Calculated properties

α-cristobalite SiO2(101) with 4.9 single silanols per nm², band of the O-H stretch of hydrogen-bonded OH bonded to Si (one mode per cell) at the reacting site after the step O-SiMe3* + WF6 → O-WF5* + SiMe3F (earlier: SiMe3(NMe2) binds at O-H and loses NMe2 as HNMe2), 1.6 nm² cell by r²SCAN+rVV10 (remark: not checked against measurements; the product may have lower forms) => IIR per cell (E ⊥ surface) 48 km/mol